trigonal ordered WS0.25Se1.75 in P3m1, under biaxial strain of -1.2% in the (0001) plane / PBE / CBM effective mass: 0.47 m_0
monoclinic ordered Cs0.5Rb0.5BiF4 in P2/m, under biaxial strain of -0.5% in the (010) plane / PBEsol / CBM effective mass: 1.27 m_0